## Zr3Al4C6 [R-3m, No. 166]
DFT-r2SCAN results
resistivity at 300 K (a): 25 μΩ cm
resistivity at 300 K (c): 270 μΩ cm

## LaZn2PN4 [I-42m, No. 121], holes
r²SCAN with spin–orbit coupling results
highest power factor over relaxation time (300 K): 30 ×10¹⁰ W/(m K² s)
highest power factor over relaxation time (600 K): 66 ×10¹⁰ W/(m K² s)
highest power factor over relaxation time (900 K): 82 ×10¹⁰ W/(m K² s)